Within PBEsol on r²SCAN geometries, an Ir-on-Ta substitution in cubic TaC [Fm-3m, #225] (rich limits from the elemental reference phases or the onset of spontaneous vacancy formation, neglecting secondary compound phases) (remark: not checked against measurements) is found to have a heat of solution of bulk iridium at the Ta-rich limit of 3.47 eV and a heat of solution of bulk iridium at the C-rich limit of 3.04 eV.

A Li interstitial defect in tetragonal Ta4N3 [I4/mmm, #139] (vacancy-ordered rock-salt structure) was studied in RPBE on r²SCAN geometries (remark: not checked against measurements), where its heat of solution of Li from bulk lithium equals 3.78 eV.

Within HSE06 on r²SCAN geometries, amorphous SiOₓ (x = 1.5) containing one interstitial Ni atom (defect charge +2, EF at mid-gap, mean over cells (lowest-energy site in each)) (remark: not checked against measurements; the glass is a bond-switching model; this method may prefer other sites) is found to have an E_sol (ref. free Ni atom) of 1.04 eV.

an Co atom inserted into amorphous Si4O5N2 (defect charge +2, EF at mid-gap, mean over cells (lowest-energy site in each)) was studied in HSE06 on r²SCAN geometries (remark: not checked against measurements; a learned potential made the glass), where its E_sol (ref. free Co atom) equals -0.97 eV.

A Na-on-Ta substitution in hexagonal Ta2AlC [P6_3/mmc, #194] was studied in PBEsol on r²SCAN geometries (remark: not checked against measurements), where its heat of solution of sodium (references: bulk Na and bulk Ta) equals 3.27 eV.

An In-on-Ta substitution in hexagonal TaSi2 [P6_222, #180] (rich limits from the elemental reference phases or the onset of spontaneous vacancy formation, neglecting secondary compound phases) was studied in r²SCAN (remark: not checked against measurements), where its heat of solution of bulk indium at the Ta-rich limit equals 5.10 eV and its heat of solution of bulk indium at the Si-rich limit equals 3.72 eV.

The V_Si–C complex in cubic Mo3Si [Pm-3n, #223] (6-fold Mo-coordinated C, relative to the defect-free host, chemical potentials of diamond and pure Si) was studied in PBEsol on rescaled r²SCAN geometries (remark: not checked against measurements), where its energy of solution ΔE_sol (ZPE not included) equals 4.71 eV.

Within RPBE on r²SCAN geometries, a Si interstitial defect in hexagonal TaB2 [P6/mmm, #191] (remark: not checked against measurements; it pushes an atom of B off its site) is found to have a heat of solution of Si from bulk silicon of 7.58 eV.